When a Sn-for-Al substitution in aluminum boride AlB2 (space group P6/mmm) (1 in 8) is calculated with r2SCAN+D3(BJ), the ΔE_sub is 3.87 eV.
When a Sn-for-Ga substitution (next to 8 Ga and 4 Hf) in Mg-Hf-Ga compound Mg2HfGa5 (space group C2/m) (1 in 20) is calculated with PET-OMAD-S (machine-learned potential), the ΔE_sub is 0.52 eV.
When the (111) surface of YbPt3 (space group Pm-3m) (9.3 Å film) is calculated with r²SCAN, the work function φ is 4.13 eV.
When the (110) surface of tungsten chromium boride WCrB2 (space group I4_1md) (4.3 Å film) is calculated with HISS, the DOS within ~0.4 eV of EF is 0.313 states/eV per atom.
When the (100) surface of CrP (space group I41md) (7.5 Å film) is calculated with PBEsol+DMFT, the largest persistent d-electron local moment in the paramagnet is 3.627 μB and the maximum instantaneous local moment of a d shell is 3.835 μB.
We ran HSE03 on a Cr-for-Si substitution in fluorite-type CoSi2 (space group Fm-3m) (1 in 16) and found that its DOS within ~0.4 eV of EF is 0.294 states/eV per atom.
We ran TPSSh on chalcopyrite CdGeAs2 (space group I-42d) and found that its strong optical absorption onset E_onset at 10 μm⁻¹ is 1.726 eV, its optical reflectance for 589 nm light is 43.02 %, its index of refraction at 589 nm is 4.090, its extinction coefficient κ (λ = 589 nm) is 1.675, its index of refraction at 193 nm is 1.462 and its extinction coefficient κ (λ = 193 nm) is 2.457. As measured, it has a refractive index of 3.58 (chalcopyrite).
When the Ni-In-Sn compound Ni6InSn (space group P-6m2) is calculated with RPA@r2SCAN, the formation energy is -0.16 eV/atom.
When MnTe2S6 (space group C2/m) is calculated with PBEsol+DMFT, the largest persistent d-electron local moment in the paramagnet is 3.197 μB and the maximum instantaneous local moment of a d shell is 3.425 μB.
We ran r²SCAN on As substituting for Se (site 2 of 3) in Zn5S2Se3 (space group Cm) (1 in 9) and found that its ΔE_sub is 2.16 eV.
When an As-for-Bi substitution in La-Co-Bi compound La3CoBi (space group I4/mcm) (1 in 6) is calculated with r²SCAN, the DOS within ~0.4 eV of EF is 0.687 states/eV per atom.
We ran r²SCAN on In3AlN2As2 (space group Pm) and found that its atomic volume is 22.2 Å³ per atom.
We ran r²SCAN on the (101) surface of Tl2SeCl2Br4 (space group I4/m) (11.6 Å film) and found that its IP is 6.87 eV.
We ran PBEsol on a Ti-for-In substitution (site 2 of 3) in In3Ga5P7Sb (space group Pm) (1 in 6) (remark: doubtful: the moment doesn't fit the electron count, so bands are partly filled on this k-mesh) and found that its cell spin magnetic moment is 0.776 μB and its largest local magnetic moment (spin contribution) is 0.514 μB.
When BaPo (space group Fm-3m) is calculated with HSE06, the bulk modulus B is 27 GPa.
When the manganese indium tin oxide MnIn2SnO6 (space group R-3) is calculated with r²SCAN (remark: not the ground state), the length of lattice vector a is 5.496 Å and the unit cell dimension c is 14.85 Å.
When Sn3Sb2Se6 (space group P-31m) is calculated with OFR2 (remark: doubtful: it includes the strain energy of another functional's geometry), the formation energy is -0.28 eV/atom.
We ran LDA on CsTiO6I (space group C2) (remark: doubtful) and found that its harmonic average of the effective mass of holes over crystal directions is 2.482 m_e.
When the (110) surface of Sr2CaBN3 (space group P4/mmm) (5.2 Å film) is calculated with rev-vdW-DF2, the IP is 2.98 eV.
We ran HSE06 on neutral H in an interstitial position in Ta-Co-Al compound TaCo6Al (space group P-6m2) (24-atom cell) and found that its DOS within ~0.4 eV of EF is 0.215 states/eV per atom, its DOS spin polarization near EF is 0.69 %, its cell spin magnetic moment is 25.08 μB and its largest local magnetic moment (spin contribution) is 1.694 μB.
When the hafnium zirconium nitride HfZrN2 (space group P-6m2) is calculated with HISS, the DOS within ~0.4 eV of EF is 0.195 states/eV per atom.
When the (001) surface of Mg5Rh4Ga2 (space group P-1) (7.5 Å film) is calculated with PBEsol, the surface energy per unit area is 1.72 J m-2.
When an In-for-Ge substitution in cristobalite-type GeO2 (space group P4_12_12) (1 in 8) is calculated with PBEsol+SOC, the cell spin magnetic moment is 1 μB, the largest local magnetic moment (spin contribution) is 0.392 μB and the maximum absolute site-resolved orbital moment m_orb is 0.003 μB.
When Cs3PSe2S (space group Cm) is calculated with PBEsol, the atomic volume is 35.2 Å³ per atom.